With RPBE//rev-vdW-DF2, we obtain for PF* → F* + P* on Rh(100) an energy barrier for the surface reaction from the adsorbed initial state of 1.42 eV.
Calculations on the dissociation of adsorbed BF3 into adsorbed BF2 and F on Ir(100) with RPBE//rev-vdW-DF2 yield an energy barrier for the surface reaction from the adsorbed initial state of 0.99 eV and an energy of the activated complex relative to the reactant in the gas phase of 1.07 eV.
Calculations on the reaction Mo((CH3)3CN)2(N(CH3)2)2* → Mo(CH3C(CH2)(CH3)N)((CH3)3CN)(N(CH3)2)2* + H* on Mo(321) precovered with 1.8 (CH3)3CN per nm² (1.67 nm² cell) with r2SCAN+rVV10//rev-vdW-DF2 (remark: the same calculation in rev-vdW-DF2 missed its lab check on clean surfaces' barriers; it may split as it lands) yield an energy barrier for the surface reaction from the adsorbed initial state of 0.36 eV.
With r2SCAN+rVV10//rev-vdW-DF2, we obtain for the reaction Ru(dmbd)(CO)3* → Ru(CH3C(CH2)C(CH2)CH2)(CO)3* + H* on Al-terminated RuAl(100) precovered with 1.2 dmbd per nm² (1.61 nm² cell, dmbd: 2,3-dimethylbutadiene) (remark: the same calculation in rev-vdW-DF2 missed its lab check on clean surfaces' barriers; the barrier may be far too high, as the path may not begin at the reactant's lowest pose) an energy barrier for the surface reaction from the adsorbed initial state of 1.70 eV.
With RPBE//rev-vdW-DF2, we obtain for the cleavage of adsorbed Si2H6 into 2 surface-bound SiH3 fragments on the (0001) surface of ruthenium already carrying 2.5 acetylacetonate groups per square nanometer (1.59 nm² cell, acac: acetylacetonate) (remark: an adsorbate has partly split; an adsorbed state may be short-lived; it may split as it lands; the top lies below the separated reactants or products) an energy barrier for the surface reaction from the adsorbed initial state of -0.13 eV.
With RPBE//rev-vdW-DF2, we obtain for CNH* → NH* + C* on Al-terminated Ni2Al3(10-11) an energy barrier for the surface reaction from the adsorbed initial state of 1.03 eV.